Simulation summary

Calculations on Na2O2 (P6_3/mmc, hexagonal) with DFT (PBE) yield a computed band gap of 1.74 eV. Calculations on Al(OH)F2 (C2/m) with DFT (r2SCAN) yield a computed band gap of 6.21 eV.